First-principles data

Q: What does HSE06 give for HfTiO4 (P-4m2)?
A: The computed band-gap energy is 3.8 eV.
Experiment gives HfTiO4 (orthorhombic, Pbcn) an optical gap of 3.42 eV (nanostructure, nanocrystalline sputtered film, allowed indirect transition, optical transmission).